DFT results

According to LDA, La₂Lu₄IrTe₂ (Amm2) (remark: doubtful: it includes the strain energy of another functional's geometry) has an energy of mixing ΔE_mix (reference states: La₆IrTe₂ and Lu₆IrTe₂, both in space group P6̄2m) of 123.4 meV per atom.